Calculated properties

InYO<sub>2</sub> (space group Pmmm) was studied in PBEsol, where its DOS within ~0.4 eV of E<sub>F</sub> equals 0.171 states/eV per atom.
Nb<sub>5</sub>In<sub>3</sub> (space group Cmmm) was studied in r²SCAN, where its volume per atom equals 19.1 Å³/atom.
Within HSE06, Hf<sub>2</sub>FeSi (space group I-4m2) (remark: doubtful: the cells may be in different spin or electronic states, so their differences needn't come from the stated change) is found to have a volume per atom of 16.6 Å³/atom.
C<sub>2</sub>H<sub>4</sub>Sb<sub>4</sub> (space group Cc) (at 4.5 GPa) was studied in PET-MAD-S 1.6+D3(BJ) (machine-learned potential) (remark: without LO-TO splitting), where its maximum zone-center phonon frequency (no LO-TO splitting) equals 3046 1/cm.
MgLi2SiS4 (space group I-42m) was studied in HSEsol, where its calculated energy gap equals 4.18 eV.
VSn<sub>4</sub>S<sub>10</sub> (space group P-3m1) was studied in rMS-RPBEl (remark: doubtful: it includes the strain energy of another functional's geometry), where its ΔH<sub>f</sub> equals -0.34 eV per atom.
Ce<sub>4</sub>Pt<sub>3</sub>GeIn<sub>2</sub> (space group Amm2) was studied in PBEsol (remark: without LO-TO splitting), where its maximum zone-center phonon frequency (no LO-TO splitting) equals 193 1/cm.
ScNaSnS4 (space group Imma) was studied in PET-OMat-S (machine-learned potential) (remark: without LO-TO splitting), where its maximum zone-center phonon frequency (no LO-TO splitting) equals 323 1/cm.
Within HSE06, Sc<sub>2</sub>FeAlC (space group P4/mmm) (remark: without LO-TO splitting) is found to have a maximum zone-center phonon frequency (no LO-TO splitting) of 763 1/cm.
Within r²SCAN, Na<sub>3</sub>LaAs<sub>2</sub> (space group P-3m1) is found to have a ΔH<sub>f</sub> of -0.94 eV per atom.
MgIn2Se2Te2 (space group C2) (-3.6% biaxial strain in the (001) plane) was studied in PBEsol, where its harmonic mean of the directional hole effective masses equals 0.179 mₑ, its strain energy per atom equals 16.79 meV/atom and its average in-plane stress (tensile positive) equals -2.415 GPa.
Sc<sub>3</sub>Pd<sub>2</sub>Al<sub>4</sub> (space group P-6) was studied in PET-OMAD-S (machine-learned potential), where its bulk elastic modulus equals 94 GPa.
Within PBEsol, Ti3IrNi3Si5 (space group R3m) (+1% biaxial strain in the (0001) plane) is found to have a DOS within ~0.4 eV of E<sub>F</sub> of 0.510 states/eV per atom, a strain energy per atom of 2.169 meV/atom and an average in-plane stress (tensile positive) of 2.550 GPa.
Within PBEsol, Hf<sub>2</sub>NbGa (space group Cmcm) is found to have a bulk elastic modulus of 133 GPa.
Hg3Zn3S4Te2 (space group P3m1) was studied in PET-OMat-S (machine-learned potential), where its ΔH<sub>f</sub> equals -0.34 eV per atom.
Within EAM (force field), TaAu<sub>5</sub> (space group P4/mmm) (uniaxially strained by +1.5% along [100], zero transverse strain) is found to have a strain energy per atom of 2.641 meV/atom and a uniaxial stress σ (positive in tension) of 3.144 GPa.
Within r²SCAN, TiCo<sub>4</sub>Cu (space group F-43m) (remark: doubtful) is found to have a density of 8.007 g/cc, a mean nearest-neighbour (NN) spacing of 2.468 Å, a unit-cell parameter a of 6.604 Å and an average distance from the Cu site to its 16 nearest neighbors of 2.768 Å.
V3Nb3Ge2Si (space group P-62m) (spins ferromagnetic) was studied in PBEsol, where its volume per atom equals 14.9 Å³/atom.
Within LDA, La<sub>2</sub>Pd (space group R-3m) (remark: doubtful: it includes the strain energy of another functional's geometry) is found to have a ΔH<sub>f</sub> of -0.39 eV per atom.
hexagonal SrNiO<sub>3</sub> was studied in LDA, where its electron band mass equals 1.24 mₑ.
Within PBEsol+SOC, Cd<sub>6</sub>Zn (space group R-3) (remark: doubtful) is found to have a DOS within ~0.2 eV of E<sub>F</sub> of 0.383 states/eV per atom.
Within rVV10, C<sub>12</sub>H<sub>16</sub>CdN<sub>2</sub>Se<sub>8</sub> (space group C2/m) is found to have a calculated E<sub>g</sub>^dir of 0.607 eV.
Within HSE06, BaSrCuAsO (space group P-1) (remark: doubtful: a label or description may not fit the structure that was computed) is found to have a calculated energy gap of 1.35 eV.
Ba<sub>2</sub>NiO<sub>4</sub> (space group Fd-3m) was studied in optB88-vdW, where its calculated energy gap equals 0.00 eV.
Ba<sub>3</sub>Ga<sub>2</sub>O<sub>6</sub> (space group I4/mmm) was studied in PBEsol, where its electron band mass equals 0.34 mₑ.
Within r²SCAN, Nb2VN3 (space group Cm) (-1.2% uniaxial strain along [100]) is found to have a volume per atom of 9.9 Å³/atom.
Within HSE06, GdH<sub>3</sub> (space group P6<sub>3</sub>/mmc) ((0001)-plane biaxial strain: +2%, cell clamped out of plane) is found to have a DOS within ~0.2 eV of E<sub>F</sub> of 0.013 states/eV per atom and a maximum local spin moment of 6.864 μ_B.
Within TASK, CsSe3 (space group P-1) (+2.4% uniaxial strain along [001], other dimensions held) is found to have a calculated E<sub>g</sub>^dir of 1.632 eV.
Within HSE06, B8 AlAs (ε<sub>biax</sub> = +2% in the (0001) plane) is found to have a DOS within ~0.2 eV of E<sub>F</sub> of 0.117 states/eV per atom, a strain energy per atom of 7.560 meV/atom and an average in-plane stress (tensile positive) of 3.545 GPa.
WPt<sub>4</sub> (space group I4/m) was studied in EAM (force field), where its volume per atom equals 15.7 Å³/atom.
Within PBEsol, Mg2ZnHgSSe3 (space group Pm) is found to have a harmonic mean of the directional hole effective masses of 0.247 mₑ.
Co<sub>3</sub>Fe (space group Pmmn) was studied in EAM (force field), where its lowest q = 0 optical phonon frequency ν<sub>opt</sub> (minus sign if imaginary) equals 117.0 1/cm.